## Rb$_3$NaCe$_2$S$_6$ (C2/m, #12)
r2SCAN+rVV10 results
m$_e$* (DOS): 25 m_0
300 K effective density of conduction-band states N$_C$: 3.1e+21 cm^-3
energy of the next conduction band above the lowest one: 0.00 eV
m$_h$*: 3.6 m_0
m$_{dh}$*: 11 m_0
effective density of states in the valence band at room temperature: 9e+20 cm^-3

## MgCm$_2$VO$_6$ (C2/m, #12)
r2SCAN+U results
m$_e$* (DOS): 3.5 m_0
300 K effective density of conduction-band states N$_C$: 1.6e+20 cm^-3
spacing of the two lowest conduction bands in the spin channel of the CBM: 0.21 eV
energy separation to the opposite-spin conduction band minimum: 0.73 eV
m$_h$*: 4.2 m_0
m$_{dh}$*: 5.5 m_0